Simulation summary

Zr3TiN4 (Pmm2) by DFT (PBEsol) -> formation energy -1.8 eV per atom
Ti-Zr-Rh compound Ti₄ZrRh (P4/mmm, no. 123) by DFT (PBEsol) -> formation energy -0.3 eV per atom
Ti-Mn-Fe compound Ti₃Mn₂Fe (P4/mmm, no. 123) by MACE-MPA-0 (machine-learned potential) -> formation energy -0.3 eV per atom
ordered Zr₂.₅Ti₀.₅ZnIn₂ (I4/mmm, no. 139) by PET-OMat-S (machine-learned potential) -> formation energy -0.3 eV per atom